[r2SCAN meta-GGA] Al3 Co2 Pt1, (110) thin film, ca. 8 Å thick, in the ordered crystal's own setting (remark: doubtful): work function Φ = 5.02 eV
[DFT (PBEsol)] ZrTi2AgN (P4/mmm), Hf substituting for Zr, 25% Hf: N(E) within ~0.4 eV of E_F = 0.787 states/eV per atom
[DFT-LDA] Bi2 S1 Sb4 Te8 (Cm, No. 8) (remark: doubtful: the gap is so narrow that the bands may be crossed or inverted): theoretical direct band gap = 0.069 eV
[DFT (PBEsol)] Ge1 O24 Si5 Zn12 (P1, No. 1): formation energy from the elements = -2.01 eV per atom
[PBEsol+DMFT] Fe4PtNi (Pmmm), (110) surface, 6.2 Å film: theoretical bandgap = 0.00 eV
[MS1] TiNb14Al (P4/mmm), neutral Ti-on-Nb antisite (site 2 of 5), 32-atom cell: N(E) within ~0.4 eV of E_F = 1.211 states/eV per atom
[sX-LDA] InGaAsSb (Cm), (010) surface, 10.8 Å film: theoretical direct band gap = 1.002 eV
[DFT-LDA] Cd3Zn3S5Se (P1), Al substituting for Zn (site 1 of 3), 1 in 6 (remark: doubtful: it includes the strain energy of another functional's geometry): substitution energy E_sub = 0.59 eV
[WC] Cd3 Mg2 Se2 Te3 (Cm, No. 8), Br-for-Te substitution (site 2 of 3), 1/9 substitution (remark: doubtful: it includes the strain energy of another functional's geometry): substitution energy E_sub = 0.40 eV
[r2SCAN meta-GGA] Pt2 Si2 Zr1 (P4/nmm, No. 129), neutral Zr on the Pt site (5-fold site), periodic cell with 40 atoms: N(E) within ~0.4 eV of E_F = 0.413 states/eV per atom
[BEEF-vdW] Mn1 Ru1 V1 Zn1 (F-43m, No. 216), Al-for-Zn substitution, 1/8 substitution (remark: doubtful): N(E) within ~0.4 eV of E_F = 0.726 states/eV per atom, DOS spin polarization near E_F = -63.10 %, net spin magnetization integrated over the cell = 14.66 μB, highest spin magnetic moment among all atomic sites = 2.529 μB
[DFT-LDA] Cu1 Ge2 La2 Ni1 (P-6m2, No. 187), (11-20)-oriented surface, d_slab = 8.3 Å: theoretical bandgap = 0.00 eV